Within PBEsol, amorphous Ir72Ta18N10 (melt-quenched) (remark: a learned potential made the glass) is found to have a density of states at the Fermi level of 0.78 states/(eV atom).
Within PBEsol, amorphous Ta36Si54C10 (melt-quenched) (remark: some light atoms bonded to each other; a learned potential made the glass) is found to have a density of states at the Fermi level of 0.42 states/(eV atom).
Within PBEsol, random substitution of aluminum by ruthenium in Al in Fm-3m, no. 225 (defect-to-lattice-site ratio 12.0:100) is found to have a density of states at the Fermi level of 0.37 states/(eV atom).
Random substitution of aluminum by phosphorus in Al3Sc in Pm-3m, no. 221 (Al-site fraction 16%, overall site fraction 12.0/100) was studied in r²SCAN on PBEsol geometries, where its density of states at the Fermi level equals 0.37 states/(eV atom).